- gaseous AlH(NH3), name: amminehydridoaluminium: ωB97X-D3(BJ) Al partial atomic charge (Hirshfeld) -0.01 e, Hirshfeld charge q of the H atom bonded only to the central Al -0.24 e, Hirshfeld charge of the ammine ligand 0.25 e
- sublimation 1/2 Ga2(C6H12NO)2(Me)4(s) → GaC8H18NO(g) (C6H12NO has SMILES CC([O-])=NC(C)(C)C), molecular crystal, space group P-1, hypothetical packing copied from the Al analogue: rev-vdW-DF2 (remark: this method missed its lab check on differences between like compounds; probably too high, as the crystal has no thermal expansion or disorder; a free molecule has an imaginary mode) Δ_subS at 298 K and 1 bar 206 J/(mol K)
- IGZO (P2/m), iridium on the gallium site (Ir_Ga), cation-ordered structure, total magnetic moment 0 μB for q = +2 and 1 μB for q = +1: r²SCAN + one-dimensional multiphonon theory with HSE06 coupling (remark: a lower electronic state was found; such values missed their lab check badly, and real capture can be far faster) direct NMP hole capture cross section, 300 K, charge state +1 2.6e-19 cm²
- N on O's site in amorphous In-Ga-Zn oxide (In:Ga:Zn = 2:1:1), at an O site originally bonded to Ga at 1.86 Å, Ga at 1.88 Å, Zn at 2.10 Å, In at 2.14 Å: r²SCAN (remark: a learned potential made the glass; not checked against measurements, and a related check on crystals missed; a single hole may be bound too weakly; one site in one model) effective U of the defect -0.34 eV
- m-hafnium oxide, interstitial hydrogen atom (H_i), total magnetic moment 0 μB for q = +1 and 1 μB for q = 0, metastable configuration at q = 0: DD-r²SCAN (remark: one charge is never the lowest (negative U)) ΔQ (+1/0) 2.47 amu^½ Å, largest atom displacement on changing charge state, +1/0 0.20 Å
- Sn-O cleavage by aqueous acetic acid in a Sn(OH)3-OSn(OH)3 cluster representing SnO2, 1 M etchant, 3 more waters treated explicitly, bond from the metal to the incoming group forms first: LC-ωPBE-D3(BJ)/SMD//B3LYP-D4 (remark: this method missed its lab check; the metal has fewer neighbors than in many solids, so may react far more easily than its film; the metal may hold too few waters; ωB97M-V's barriers on metals are below measured ones; forms with a further bridge, which can be much lower, were left out) ΔG‡ at 25 °C (maximum rise in G from the reactants or any prior minimum) 55.7 kJ mol⁻¹, per-bond log10 TST rate (rate in s⁻¹) for 1 M etchant at T = 25 °C 3.0
- elementary step TaBr5* + SiI3* → TaBr4* + SiBrI3* on Si-terminated TaSi2(10-12): rev-vdW-DF2 (remark: this method missed its lab check; the barrier may be far too high, as the path may not begin at the reactant's lowest pose; only an estimate, as no saddle converged) activation energy relative to the separately adsorbed reactants 1.12 eV
- amorphous In-Ga-Zn oxide (In:Ga:Zn = 10:1:1), O atom (neighbours In at 2.10 Å (which has 6 O), In at 2.19 Å (6 O), In at 2.26 Å (6 O), In at 2.37 Å (6 O)), defect-free, quenched sample 1, 1 eV broadening, energy scale calibrated to ZnO's measured peak: r²SCAN with a full core hole (remark: not checked against measurements; a learned potential made the glass) cross section at the 1st of 2 maxima in the O K-edge NEXAFS spectrum 1.02 Mb, σ_abs at O K-edge peak 2 of 2 0.89 Mb
- reaction Ru(CH3C(CH2)C(CH2)CH2)(CO)3* → Ru(CO)3* + CH3C(CH2)C(CH2)CH2* on Ru/Si-terminated CsCl-type RuSi(110): RPBE//rev-vdW-DF2 (remark: this method puts whole depositions too far uphill) ΔE of reaction with adsorbates at infinite separation -0.38 eV
- Mo3Si (Pm-3n), Si on Mo's site: r²SCAN + dilute-defect thermodynamics (remark: not checked against measurements) Arrhenius formation energy at 300 °C at exact stoichiometry 1.92 eV, apparent defect formation energy at 300 °C, 0.2 at.% excess Mo 3.85 eV, apparent defect formation energy at 300 °C, 0.2 at.% excess Si 0.00 eV
- Ta (Im-3m), Nb on Ta's site: PBEsol + defect scattering theory (remark: spin-orbit coupling would change it) residual resistivity increase per at.% of defects, dilute limit 0.150 μΩ cm per at.%
- free-standing (11-20) film of 5 cation layers cut from hexagonal (P-3m1) La2O3, Miller indices referred to a 3.9 × 3.9 × 6.1 Å cell, clean surface: r²SCAN+rVV10 (remark: not checked against measurements) average metal–oxygen bond distance for surface O bonded to 3 cations 2.36 Å, average Bader charge on surface O atoms bonded to 3 cations -1.37 e, average metal–oxygen bond distance for surface O bonded to 4 cations 2.50 Å, average Bader charge on surface O atoms bonded to 4 cations -1.40 e
- regular network In-O bond near the interface of a-InGaZnO4 with an a-SiO2 overlayer, 1.8 Å into the amorphous InGaZnO4 from interface 1, total charge 0, reaction: among the atoms of In-O + HF, a step that breaks In-O, In-O, Zn-O, Zn-F, Zn-O and O-H and forms In-O, In-F, Zn-O, Zn-O and O-H: HSE06 (remark: one path at one site in one model; a more direct path may be much lower; may include a change elsewhere in the stack; not checked against measurements) apparent activation energy relative to the separated neutral site and gas-phase HF 1.00 eV
- In-Ga-O in the amorphous phase (In:Ga at. ratio 1:2), O atom (bonded to 1 In and 2 Ga at 1.83 to 2.15 Å), non-defective cell, melt-quench realization 2: HSE06 on r²SCAN geometries (remark: such values missed their lab check; a learned potential made the glass) nuclear quadrupole coupling constant C_Q of ¹⁷O 6.43 MHz
- gas-phase ion-pair formation e⁻ + AuMe(PMe3) → Au(PMe3)⁺ + CH3⁻ + e⁻: r²SCAN-D4//ωB97X-D3(BJ) (remark: not checked against measurements) minimum energy thermochemically required for the reaction at 0 K 8.85 eV
- NO on bare TiO2 anatase (101), adsorbed without dissociation, 0.86/nm²: rev-vdW-DF2//r²SCAN+rVV10 (remark: not checked against measurements) E_ad (negative values indicate attraction to the surface) -0.39 eV
- aqueous [TiOCl3(H2O)2]⁻, distorted octahedral, singlet: ωB97M-V/SMD//B3LYP-D4 with no outer waters partial charge on Ti from IAO population analysis 1.14 e, IAO atomic charge averaged over the Cl ligands -0.57 e, oxo oxygen partial charge from intrinsic atomic orbital analysis -0.63 e, average IAO charge per water ligand 0.10 e, IAO partial charge of the most positively charged hydrogen atom 0.430 e
- CHCCHCHC adsorbed on the W(110) surface: rev-vdW-DF2 net adsorbate charge (Bader partitioning of the electron density) -2.13 e, adsorption-induced work function change at a coverage of one adsorbate per 1.14 nm² -0.54 eV, wavenumber of the stiffest harmonic adsorbate mode 3048 cm⁻¹
- P-segregated Mo(001)/TiN(001) coincidence interface, Γ = 1/0.79 atoms/nm², 8:9 interface supercell, twisted by 45°, TiN lattice strained -0.7% and -0.7%: r²SCAN (remark: not checked against measurements; an idealized interface, with no sites tried inside the TiN) minimum segregation energy over all sites, relative to a substitutional site in bulk Mo (negative if bound) -2.61 eV
- reaction IrCp(CO)2* → Ir(cyclo[CCHCHCHCH])(CO)2* + H* on Al/Ir-terminated IrAl(110): harmonic transition-state theory on r²SCAN+rVV10//rev-vdW-DF2 (remark: the same calculation in rev-vdW-DF2 missed its lab check on barriers) base-10 logarithm of the forward reaction rate constant in s⁻¹ at 200 °C 7.3, base-10 logarithm of the forward reaction rate constant in s⁻¹ at 300 °C 8.2, base-10 logarithm of the forward reaction rate constant in s⁻¹ at 400 °C 8.9, base-10 logarithm of the per-site reverse rate constant in s⁻¹ at 300 °C and unit coverages 3.9, log10 of the reactive sticking coefficient at 300 °C 0.0
- gas-phase ligand exchange Pt(MeCp)(CH3)3 + Si2H6 → PtH(MeCp)(CH3)2 + CH3SiH2SiH3: ωB97X-D3(BJ) first reactant's reacting Pt–C bond length 2.05 Å, Pt–C Mayer bond order in the first reactant (reacting bond) 0.95, first reactant's Hirshfeld charge on platinum 0.49 e, second reactant's reacting Si–H bond length 1.49 Å, Mayer bond order of the second reactant's reacting silicon–hydrogen bond 0.95, Hirshfeld charge of the reacting Si atom in the second reactant 0.2 e
- α-PbO2-type TiO2 with 2 In for Ti and 2 F for O in 8 formula units, lowest arrangement found, stress-free, space group P-1: r²SCAN+rVV10 (remark: not checked against measurements; the α-PbO2-type cell's phonons weren't tested) shortest crystallographic axis length 4.632 Å, median of the lattice constants a, b and c 5.033 Å, max(a, b, c) 5.614 Å, formula unit volume V_fu 32.71 Å^3, maximum atomic offset with respect to the ideal structure 0.27 Å
- cerium-doped tetragonal-phase Hf0.5Zr0.5O2 (P42/nmc), doping level 6.25% of cation sites, 0% biaxial strain relative to the polar phase's (001) plane, lowest-energy orientation for this phase, one Hf15Zr15Ce2O64 SQS cell: HSE06 on r²SCAN+rVV10 geometries (remark: the same calculation in r2SCAN+rVV10 missed its lab check) energy above the polar Pca2_1 film 47.8 meV per formula unit
- 3-atom Cu cluster on Si(100)-(2×1):H with one H on each dimer atom, before reaction with the surface: PBEsol (remark: the same calculation in r2SCAN+rVV10 missed its lab check; rests on an intact structure that is metastable against reacting with the surface; the flat form isn't level) energy of the heaped or upright form less the flat-lying form 0.58 eV
- bare bixbyite Y2O3(111), O atom (in ClMoO2; bonded to Mo, and to Y of the surface) of reacted MoO2Cl2 (split into ClMoO2 (on O and Y) and Cl (on Y)), coverage 0.52 per nm²: r²SCAN on r²SCAN+rVV10 geometries (remark: other products may be lower; less sure, as electrons probably drifted into a level that the hole pulls down) Bader charge on O in the core-hole state, including the charge of the hole -0.65 e, adsorbate's uptake of Bader electrons in response to core ionisation (overstates the charge transfer) 0.43
- inward diffusion of O at the Rh(110) surface, 1.6 O atoms/nm², from its most stable site up to 2.15 Å deep to that 2.15 to 4.3 Å deep: RPBE + harmonic transition-state theory on rescaled rev-vdW-DF2 geometries and vibrations log10 of the rate coefficient in 1/s at 200 °C 0.3, log10 of the rate coefficient in 1/s at 300 °C 2.5, log10 of the rate coefficient in 1/s at 400 °C 4.1
- Al(C2H5)Cl2 adsorbed on Al/Co-terminated CoAl(110): optB88-vdW//rev-vdW-DF2 (remark: the same calculation in rev-vdW-DF2 missed its lab check; some starts fell apart, so it may be short-lived) adsorption energy, with more negative values meaning stronger binding -1.88 eV, energy of formation from Al(s), CH4(g), HCl(g) and H2(g) -2.89 eV
- the reaction Ru(CO)4* → Ru(CO)3* + CO* on Ru(0001): harmonic transition-state theory on r²SCAN+rVV10//rev-vdW-DF2 (remark: the same calculation in rev-vdW-DF2 missed its lab check on barriers; it probably has a faster way to split; an earlier saddle may be higher) base-10 logarithm of the forward reaction rate constant in s⁻¹ at 200 °C 9.8, base-10 logarithm of the forward reaction rate constant in s⁻¹ at 300 °C 10.5, base-10 logarithm of the forward reaction rate constant in s⁻¹ at 400 °C 11.0, base-10 logarithm of the per-site reverse rate constant in s⁻¹ at 300 °C and unit coverages 5.8, log10 of the reactive sticking coefficient at 300 °C 0.0
- free-standing (110) slab of monoclinic (P21/c) ZrO2 with 8 cation layers, added O coverage of 3 per 39 Å² on each face, bound as peroxide: r²SCAN+rVV10 (remark: not checked against measurements) mean metal–ligand bond distance ⟨d⟩ in metal layer 1 numbered from the surface and averaged over the two faces 2.110 Å, mean metal–ligand bond distance ⟨d⟩ in metal layer 2 numbered from the surface and averaged over the two faces 2.171 Å, mean metal–ligand bond distance ⟨d⟩ in metal layer 3 numbered from the surface and averaged over the two faces 2.142 Å, mean metal–ligand bond distance ⟨d⟩ in metal layer 4 numbered from the surface and averaged over the two faces 2.142 Å
- aqueous [Cu(S2O3)(H2O)3], square pyramidal, doublet, ligand bound by 1 S and 1 sulfuryl O; ligand, in any protonation state: thiosulfate: ωB97M-V/SMD//B3LYP-D4 with no outer waters Wiberg bond order from Cu to the ligand's sulfuryl O 0.23, ligand S–Cu Wiberg bond order 0.43, lowest Wiberg index between copper and an aqua ligand 0.07, highest WBI among the Cu–H2O bonds 0.16
- gaseous Sb(vinyl), name: vinylantimony: CCSD(T)//ωB97X-D3(BJ) (remark: not checked against measurements) IE_v 7.89 eV, IE_ad 7.87 eV, electron affinity (vertical) 1.10 eV, adiabatic electron affinity 1.17 eV, vertical photodetachment energy of the anion 1.16 eV
- the gas-phase dissociation SiH2(nBu)⁺ → SiH(nBu) + H⁺: ωB97M-V//ωB97X-D3(BJ) (remark: not checked against measurements) ΔE of dissociation at 0 K 9.65 eV